Computed values

r2SCAN gives copper at the coincidence-lattice interface between Ru(0001) and the Ta-terminated (0001) face of WC-type TaN (one solute atom per 1.01 nm², matched at 16:13 surface cells, rotated by 13.9°, TaN strained by 2.2% and 2.2%) (remark: this method missed its lab check; an idealized interface, with no sites tried inside the TaN; the host has moments that may be an artifact; the conductor would break within itself first) a Rice-Wang change in work of separation per solute atom, solute on the TaN fracture surface (negative if embrittling) of -0.41 eV and a W_sep(segregated) − W_sep(clean) per unit area, solute on the TaN fracture surface of -0.06 J/m^2.
rev-vdW-DF2 gives the reaction CCC* → C2* + C* on Mo(110) a TS bond distance of the cleaving C–C bond of 1.87 Å, an imaginary frequency of the transition state (magnitude, rigid slab) of 446 1/cm, a q_Bader(ads) at the TS of -2.20 e and a zero-point energy correction to the forward activation energy of -0.06 eV.
rev-vdW-DF2 gives surface decomposition of CH₃CH(CH₃)NH* to CH₃CH(CH₃)N* + H* on the Al termination of θ-CuAl₂(001) a N-H separation at the saddle point for the dissociating bond of 1.56 Å, an imaginary frequency of the transition state (magnitude, rigid slab) of 1209 1/cm, a q_Bader(ads) at the TS of -1.70 e and a zero-point energy correction to the forward activation energy of -0.21 eV.
HSE06 gives the F_O defect in a-In-Ga-O (In/Ga = 1/5) (at an O site originally bonded to Ga at 1.84 Å, Ga at 1.84 Å, Ga at 1.92 Å) (remark: a learned potential made the glass; not checked against measurements; one site in one model) an energy of reaction of ½F₂ with the oxygen vacancy of charge 0 to give a filled site of charge +1 (Fermi level at the bottom of the conduction band, negative if energetically favourable) of -3.41 eV and an energy of reaction of ½F₂ with the oxygen vacancy of charge +2 to give a filled site of charge +1 (Fermi level at the bottom of the conduction band, negative if energetically favourable) of -5.15 eV.
r2SCAN gives an O atom (bonded to 1 In and 3 Zn; 3.97 Å from the defect) at interstitial H (charge -1; as H on metal; nearest metals Zn at 1.5 Å, Zn at 1.9 Å, Zn at 2.3 Å, In at 2.7 Å and Zn at 3.3 Å) in non-crystalline In–Ga–Zn oxide with [In]:[Ga]:[Zn] = 2:1:2 (remark: not checked against measurements; a learned potential made the glass; usually not the lowest form at this charge; includes a lasting rearrangement of the glass; without the cell's charged background, about 0.2 eV higher per unit of positive charge; with the core hole its sign may differ) an initial-state O 1s core-level shift (CLS) from the mean O binding energy in the defect-free film of 0.01 eV and an O 1s BE shift (initial state only, same atom, defective minus pristine) of -0.52 eV.
r2SCAN-D4//ωB97X-D3(BJ) gives the gas-phase dissociative ionization e⁻ + InCl3(OMe2) → InCl2(OMe2)⁺ + Cl + 2 e⁻ (remark: not checked against measurements) a thermochemical reaction threshold ΔE(0 K) of 10.94 eV.
r2SCAN with HSE06 band edges gives a silver atom occupying a silicon lattice site in alpha-quartz silica (space group P3₂21, trigonal) (with the pure elements as reservoirs) (remark: not converged with the cell's size; not checked against measurements) a formation energy ΔE_f with the Fermi level at the center of the bandgap of 11.76 eV and a favored charge state for the Fermi level at the gap center of -1 e.
LAK on r2SCAN geometries predicts that an O atom (bonded to 2 In and 1 Zn; to 2 In and 2 Zn without the defect; 3.75 Å from the defect) at an O vacancy (charge +2; the missing O was bonded to 2 In and 2 Zn; nearest metals Zn at 2.3 Å, In at 2.5 Å, Zn at 3.1 Å, Ga at 3.3 Å and In at 3.3 Å) in low-density non-crystalline InGaZnO₄ (mass density 5.24 g/cm³) (remark: such values missed their lab check; a learned potential made the glass) has a ¹⁷O C_Q of 5.08 MHz.
r2SCAN+rVV10 predicts that wurtzite-structure Al₀.₇₅Sc₀.₂₅N with 12.5% of its cation sites occupied by Lu (stress-free, one quasi-random Al30Sc12Lu6N48 cell) has a CN_eff(Al) of 4.0, a d_mean(Al), bond length of 1.910 Å, a CN_eff(Lu) of 4.1, a d_mean(Lu), bond length of 2.162 Å, a CN_eff(Sc) of 4.0 and a d_mean(Sc), bond length of 2.088 Å.
r2SCAN+rVV10 gives polar orthorhombic (Pca21) Hf0.5Zr0.5O2 with Ce on 3.12% of the cation sites (stress-free, one quasi-random Zr16Hf15CeO64 cell) a density (ρ) of 8.150 g cm⁻³ and an effective polar-mode frequency of 305 1/cm.
ωB97M-V//ωB97X-D3(BJ) gives the gas-phase dissociation Ti(SiH3)(OMe)3⁻ → Ti(OMe)3⁻ + SiH3 (remark: not checked against measurements) a dissociation energy at 0 K of 2.93 eV.
HSE06-D3(BJ)//r2SCAN+rVV10 gives the etch step (*Ge)(*GeH)2GeH + H2O(g) → (*Ge)(*GeH)GeH(OH) + *GeH2 (H2O breaking the Ge-Ge chain bond) on Ge(110), with one H on each top Ge atom (1.36 nm² cell) (remark: r2SCAN+rVV10 missed its lab check on barriers) a forward barrier from the adsorbed state of 1.96 eV, a transition-state energy relative to the separated reactants of 1.83 eV, a backward activation energy E_a,b of 0.79 eV and an overall reaction barrier, taken as the greatest climb from any state to one after it of 1.96 eV.
r2SCAN predicts that F-adsorbed fcc Ir(100), 1 F atom per simulation cell (118 Å² surface cell) has an average interfacial Ir-F bond length (added atoms to substrate) of 2.11 Å.
PBE0-D3(BJ) on r2SCAN+rVV10 geometries gives the reaction Si-Si + NH3 → Si-NH2 + H-Si of one molecule with one Si-Si bond in Si₄₄O₆₆ model of amorphous SiOₓ with x = 1.5 (at one 2.34 Å bond picked as typical, with the attacked Si bonded to 2 O and 2 Si, and the leaving Si to 4 Si at angles of 96°, 97° and 104° to the bond) (remark: the glass is a bond-switching model) a calculated E_g (Γ point, unreacted cell without the molecule) of 5.01 eV, a calculated HOMO–LUMO gap of the reactant-complex cell at Γ of 4.71 eV and a calculated cell bandgap at the Γ point after the reaction of 5.11 eV.
ωB97M-V//ωB97X-D3(BJ) predicts that gaseous GaMe(OSiH3) (name: methyl(siloxo)gallium) (remark: not checked against measurements) has a vertical IP of 7.87 eV, a first adiabatic ionization energy of 6.62 eV, an electron affinity at the fixed neutral geometry of 1.25 eV, an EA (adiabatic) of 1.74 eV and an E(neutral) − E(anion) at the anion's equilibrium geometry of 2.09 eV.
r2SCAN+rVV10 gives CoCp(CO)2 adsorbed on bare W(110) (coverage 0.88 per nm², intact) (remark: at best metastable, as a reacted form is lower in r2SCAN+rVV10) a total Bader charge summed over the adsorbate atoms, net of nuclear charge of -2.44 e and a Φ(with adsorbate) − Φ(without adsorbate) of -0.89 eV.
ωB97M-V/C-PCM//B3LYP-D4 with no outer waters predicts that the aqueous-phase complex formation equilibrium [La(H₂O)₉]³⁺ + C₂H₃O₂⁻ ⇄ [La(C₂H₃O₂)(H₂O)₈]²⁺ + H₂O (ligand, in any protonation state: acetate) (remark: the same calculation in ωB97M-V/SMD missed its lab check) has a common logarithm of the equilibrium binding constant at 25 °C of 12.2.
r2SCAN-D4/SMD//B3LYP-D4 gives the reaction of TaO(OH)₂-NHTaO(OH)₂ (a model cluster for the oxidized tantalum nitride surface) with H₂O₂ in water that breaks the Ta–N bond without O–O cleavage (3 further explicit waters, etchant at 1 mol/L, a path on which the metal first binds the new group) (remark: this method missed its lab check; rough, as its top isn't a saddle; the metal has fewer neighbors than in many solids, so may react far more easily than its film; the metal may hold too few waters; ωB97M-V's barriers on metals are below measured ones; forms with a further bridge, which can be much lower, were left out) a Gibbs free energy barrier at 25 °C (largest rise from the reactants or any preceding minimum) of 26.0 kJ/mol and a common logarithm of the transition-state theory (TST) rate per bond per second in 1 molar etchant at 25 °C of 8.2.
ωB97M-V//r2SCAN+rVV10 gives RuCp2 adsorbed on amorphous Al2O3 with 7.2 F per nm² (coverage 0.90 per nm², intact) (remark: not checked against measurements; one small patch, and a learned potential made the glass; the surface is metastable, as it has a lower form) an adsorbate binding energy E_b (more negative = stronger binding) of -1.03 eV.
PBE0-D3(BJ)//ωB97X-D3(BJ) predicts that the gas-phase dissociative ionization e⁻ + AlOF2 → AlF2 + O⁺ + 2 e⁻ (remark: not checked against measurements) has a thermochemical reaction threshold ΔE(0 K) of 18.23 eV.
HSE06-D3//r2SCAN+rVV10 predicts that CO on an a-HfO₂ surface with an OH density of 6.7 nm⁻² (coverage 0.84 per nm², intact) (remark: not checked against measurements; one small patch, and a learned potential made the glass) has an adsorbate binding energy E_b (more negative = stronger binding) of -0.44 eV.
r2SCAN gives SrTiO3 (space group Pm-3m) (cubic perovskite structure, in tension along [111], other stresses relaxed) (remark: in r2SCAN the structure is unstable, or nearly so, even before it's strained; run without spin, though a magnetic state lies lower at the highest stress) a strain energy at 45% tensile strain of 1273.2 meV per atom, a strain energy at 47.5% tensile strain of 1375.0 meV per atom, a strain energy at 50% tensile strain of 1476.0 meV per atom, a strain energy at 52.5% tensile strain of 1576.0 meV per atom and a strain energy at 55% tensile strain of 1674.3 meV per atom.
ωB97M-V/C-PCM//B3LYP-D4 gives aqueous-phase Ge–H bond cleavage by H2O in a GeH(GeH₃)₂–H cluster representing germanium (6 further explicit waters, in pure water, direct path with no adduct) (remark: this method missed its lab check; the change with temperature is unreliable; ωB97M-V's barriers for Ge and SiGe are far above those from measured etch rates) a log10 of the Eyring rate constant per bond (s⁻¹) in pure water at 80 °C of -19.4 and a log10 of the Eyring rate constant per bond (s⁻¹) in pure water at 160 °C of -15.0.
RPBE ΔSCF on r2SCAN+rVV10 geometries predicts that an F atom (bonded to W, and to Ti of the surface; F-W 2.12 Å, F-surface Ti 2.05 Å; one of 2 alike) of intact adsorbed WF6 on bare C54-TiSi2(001) (coverage 0.64 per nm²) (remark: not checked against measurements; the thin slab distorts; the surface is metastable, as it has a lower form; at best metastable, as a reacted form is lower) has a BE(F 1s) + Φ(adsorbate-free surface) − BE(F 1s, F bonded to W in WF₆ gas) of -5.50 eV.
B2GP-PLYP-D3(BJ)//ωB97X-D3(BJ) predicts that the gas-phase dissociative electron attachment e⁻ + Mo(NtBu)H → Mo(NtBu)⁻ + H (remark: not checked against measurements; spin-contaminated) has a thermochemical reaction threshold ΔE(0 K) of 2.29 eV.
r2SCAN gives non-defect Hf-O bond near the interface of a-In₂O₃ covered by a-HfO₂ (2.0 Å into the amorphous HfO2 from interface 1, total charge 0, reaction: Hf-O + H2 → Hf-H + H-O) (remark: one path at one site in one model; an end point may not be fully relaxed; not checked against measurements) a forward reaction barrier of 1.36 eV.
rev-vdW-DF2 predicts that CHCHCH surface species on a NiSi₂(111) slab with silicon termination has a shortest interfacial C–Si bond, adsorbate C to surface Si of 1.86 Å, a shortest interfacial C–Ni bond, adsorbate C to surface Ni of 2.10 Å, a r_max(C–H), adsorbate-internal bonds of 1.10 Å and a r_max(C–C), adsorbate-internal bonds of 1.47 Å.
r2SCAN with HSE06 band edges predicts that cadmium at a substitutional site in carbon (C) (space group Fd-3m, cubic) (remark: a charge may not be stable) has a most positive stable charge of 2 e.
rev-vdW-DF2 with HSE06 band edges predicts that chlorine in an interstitial position in c-boron nitride (with the pure elements as reservoirs) (remark: a lower state may be missing; not checked against measurements) has a formation energy ΔE_f with the Fermi level at the center of the bandgap of 17.79 eV and a favored charge state for the Fermi level at the gap center of 1 e.
r2SCAN on r2SCAN+rVV10 geometries predicts that intact adsorbed TiCl4 on bare Rh(111) surface (coverage 1.01 per nm²) has an electron work function (EWF) with adsorbate of 4.94 eV.
PBEsol predicts that a single Cu atom adsorbed on a pseudomorphic Co single layer on Cu(111) (remark: not checked against measurements; the added element's arrangement is assumed) has a ΔE_hop, easy direction of 0.056 eV.
PW6B95-D3(BJ)//ωB97X-D3(BJ) (ωB97X-V for some structures) predicts that the ligand-exchange pathway from WF₆ + Al(CH₃)₂Cl to WClF₅ + Al(CH₃)₂F in the gas phase (remark: not checked against measurements) has a TS enthalpy at 298 K relative to separated reactants (singlet pathway, step 2 of 2) of 20.0 kJ/mol.